{"formula": "Al2Ga2NAsP2", "sg": "Pm, #6", "xc": "GGA-PBE", "energy of mixing from Ga2Al2NP3 and Ga2Al2NAs3 in the Pm structure [meV/atom]": 13.74}